Crystal & System & Method & Remark & Electron affinity from the bulk CBM, averaged over both surfaces [eV] \\
\hline
m-Hf$_{0.5}$Zr$_{0.5}$O$_2$ (111) slab in vacuum (P21/c, 5 cation layers) & ordered in alternate Hf and Zr planes, 1×2 simulation cell, zero adsorbate coverage & r2SCAN+rVV10 & not checked against measurements; the k-mesh can miss a band edge & 3.00 \\
unsupported 6-cation-layer ZrO$_2$ (110) slab cleaved from the tetragonal P42/nmc phase & hkl in the 3.6 × 3.6 × 5.2 Å cell setting, 2 HCl/26 Å² adsorbed on each face & HSE06 on r2SCAN+rVV10 geometries & not checked against measurements; it may have no barrier to the lower form; sensitive to the arrangement of H; only metastable; the k-mesh can miss a band edge & 4.04 \\